Simulation summary

We ran r2SCAN+rVV10 on one Kr atom in a-Ta2O5 (at one cell's bottleneck, in a ring of 6 Ta and 6 O atoms, centred 1.97 Å from the nearest atom of the undisturbed glass, closest contact Kr to O 2.75 Å, at the transition state) (remark: a learned potential made the glass; bonds of the glass change) and found that its guest harm. vib. freq. (highest, glass fixed) is 180 cm-1 and its 2nd highest harmonic frequency of the guest (host atoms fixed) is 160 cm-1. We ran r2SCAN+rVV10 on one HF molecule in borosilicate glass with four B to 15 Si (modelled as Si30B8O72) (at one cell's bottleneck, in a ring of 8 Si and 8 O atoms, centred 1.85 Å from the nearest atom of the undisturbed glass, closest contact H to O 1.63 Å, at the transition state) (remark: the glass is a bond-switching model) and found that its guest harm. vib. freq. (highest, glass fixed) is 3500 cm-1, its 2nd highest harmonic frequency of the guest (host atoms fixed) is 790 cm-1, its 3rd highest harmonic frequency from the guest-only partial Hessian is 670 cm-1, its harmonic wavenumber ν̃ of the 4th highest guest mode in a rigid glass matrix is 240 cm-1 and its harmonic wavenumber ν̃ of the 5th highest guest mode in a rigid glass matrix is 230 cm-1.